Crystal	Space group	Theory	Result
scandium gallium fluoride ScGaF6	Fm-3m, #225	HSE06 hybrid DFT	calculated band gap 9.28 eV
titanium aluminum nitride Ti3AlN	Pm-3m, #221	r2SCAN meta-GGA	unscreened Drude plasma frequency ħω_p 2.14 eV; lowest plasmon energy 14.42 eV; solar absorptance at zero transmittance 48 %; visible light transmittance of a 10 nm film 17 %; mean interband ε″ (800–2500 nm) 27
Mg2Ir5B2P	P4/mbm, #127	r2SCAN meta-GGA	elastic shear modulus 102 GPa; Young's modulus 270 GPa; ν 0.32; volumetric mass density 14 g/cm³; K 247 GPa; universal elastic anisotropy (AU) 0.27
barium bismuth manganese selenide Ba2BiMnSe5	Cmc2_1, #36	HSE06 hybrid DFT	calculated band gap 0.00 eV
Ti-Ga-Al compound Ti3Ga2Al	Cmmm, #65	r2SCAN meta-GGA	ρλ figure of merit along the worst transport axis 12.4 ×10⁻¹⁶ Ω m²
Ag2InGaTe4	I-42m	r2SCAN+rVV10	electron mass m* in the basal (ab) plane 0.052 m_e; me* along c 0.082 m_e
Zr-Co-Sn compound Zr18Co5Sn4	Pm, #6	r2SCAN meta-GGA	E_form -0.33 eV/atom
Hf-Re compound HfRe2	P6_3/mmc, #194	r2SCAN meta-GGA	interband ε2 at 3 eV 21; interband ε2 at 5 eV 12